Calculations on the N-Si pair (N_{C}–Si_{C}) in 4H-SiC (4H polytype, charge 0, spin 1/2, on the hexagonal site of C and the quasi-cubic site of C, about Cs symmetry, nucleus: Si with 4 C at 1.88 Å, 4.92 Å from the atom with the most spin) with DFT-HSE06 (remark: this charge is never the stable one) yield a N↑ − N↓ in the atom's Voronoi cell of 0.005 electrons, a N_s↑ − N_s↓ in the atom's PAW sphere of 0.004 electrons and a d-orbital spin population in the atom's PAW sphere of 0.001 electrons.

With DD-PBE0 on HSE06 geometries, we obtain for the Ca-S pair (Ca_{Hf}–S_{O}) in monoclinic HfO2 (space group P2_1/c) (charge +1, spin 1/2, on the O site with 3 Hf at a mean 2.08 Å, about C1 symmetry, nucleus: S with 1 O at 1.64 Å, 2 Hf at 2.50 to 2.60 Å and 1 Ca at 2.68 Å, part of the defect and with the most spin) (remark: this charge is never the stable one) a N↑ − N↓ in the atom's Voronoi cell of 0.475 electrons.

With DD-PBE0 on HSE06 geometries, we obtain for the Ga-Mn pair (Ga_{Si}–Mn_{i}) in Si (charge +1, spin 5/2, about C3v symmetry, nucleus: Si with 3 Si at 2.35 to 2.40 Å, 1 Ga at 2.49 Å and 1 Mn at 2.71 Å, 2.71 Å from the atom with the most spin, mean of 3 alike) a N↑ − N↓ in the atom's Voronoi cell of 0.071 electrons.

With r2SCAN on HSE06 geometries, we obtain for the Ga-Sn pair (Ga_{Si}–Sn_{Si}) in low quartz (SiO2) (charge 0, spin 1/2, about C1 symmetry, nucleus: Si with 4 O at 1.60 to 1.62 Å, 3.79 Å from the atom with the most spin) a N↑ − N↓ in the atom's Voronoi cell of -0.001 electrons.

Calculations on the Sc-Ta pair (Sc_{Hf}–Ta_{Hf}) in ordered Hf0.5Zr0.5O2 (space group Pc) (polar orthorhombic phase, Hf and Zr in alternate (001) planes, charge -1, spin 1/2, about C1 symmetry, nucleus: Hf with 7 O at 2.04 to 2.27 Å, 3.79 Å from the atom with the most spin) with PBEsol on HSE06 geometries yield a N↑ − N↓ in the atom's Voronoi cell of 0.008 electrons.

Calculations on Si on Ga's site next to interstitial H in zinc-blende GaAs (space group F-43m) (charge +1, spin 1/2, about C3v symmetry, nucleus: Ga with 4 As at 2.43 to 2.45 Å, 2.43 Å from the atom with the most spin, mean of 3 alike) with DFT-HSE06 (remark: this charge is never the stable one) yield a N↑ − N↓ in the atom's Voronoi cell of 0.003 electrons, a N_s↑ − N_s↓ in the atom's PAW sphere of -0.003 electrons, a p contribution to the site's PAW-sphere spin magnetisation of -0.009 electrons and a d-orbital spin population in the atom's PAW sphere of 0.008 electrons.

With r2SCAN on HSE06 geometries, we obtain for a P-vacancy complex (P_{Ge}–V_{Ge}) in Ge (at the measured lattice, charge -2, spin 1/2, about Cs symmetry, nucleus: Ge with 4 Ge at 2.46 to 2.53 Å, 2.53 Å from the atom with the most spin, mean of 2 alike) (remark: probably depends on the cell's size; sensitive to the k-mesh) a N↑ − N↓ in the atom's Voronoi cell of 0.066 electrons.

With r2SCAN on HSE06 geometries, we obtain for Cr replacing Sn in rutile SnO2 (space group P4_2/mnm) (charge +1, spin 1/2, about D2h symmetry, nucleus: Sn with 6 O at 2.04 to 2.12 Å, 3.17 Å from the atom with the most spin, mean of 2 alike) (remark: the ground state is unsure) a N↑ − N↓ in the atom's Voronoi cell of 0.012 electrons.

Calculations on the Si-Zr pair (Si_{Y}–Zr_{Y}) in cubic Y2O3 (space group Ia-3) (charge +1, spin 1/2, on the Y site with 6 O at a mean 2.28 Å and the Y site with 6 O at a mean 2.28 Å, about C1 symmetry, nucleus: Zr with 6 O at 2.05 to 2.76 Å, part of the defect and with the most spin) with DD-PBE0 on HSE06 geometries (remark: this charge is never the stable one) yield a N↑ − N↓ in the atom's Voronoi cell of 0.454 electrons.

With PBEsol on HSE06 geometries, we obtain for the F-vacancy pair (F_{O}–V_{Hf}) in zircon-type HfSiO4 (charge 0, spin 1/2, about C1 symmetry, nucleus: F with 1 Si at 1.62 Å and 1 Hf at 2.46 Å, part of the defect, 3.14 Å from the atom with the most spin) (remark: this charge is never the stable one) a N↑ − N↓ in the atom's Voronoi cell of 0.000 electrons.

Calculations on Pt replacing Zr in monoclinic ZrO2 (charge +1, spin 1/2, about C1 symmetry, nucleus: Pt with 6 O at 1.93 to 2.10 Å, part of the defect, 1.93 Å from the atom with the most spin) with r2SCAN on HSE06 geometries yield a N↑ − N↓ in the atom's Voronoi cell of 0.327 electrons.